Computed values

With r²SCAN, we obtain for interstitial Al at the Σ5 (310)[001] symmetric tilt grain boundary in rock-salt TiN (most stable site, one solute atom per 0.57 nm²) a shortest Al-N distance from the solute of 1.76 Å and a Voronoi volume of the Al solute of 10.0 Å³.